DFT results

[rev-vdW-DF2//r²SCAN+rVV10] clean Co(0001), dichlorobis(cyclopentadienyl)hafnium adsorbed, slab cell with a surface area of 0.84 nm² (remark: this method missed its lab check on desorption; crowded by its periodic images; the adsorbed molecule has a nearly broken bond): adsorption energy of the intact molecule, negative when bound = -1.71 eV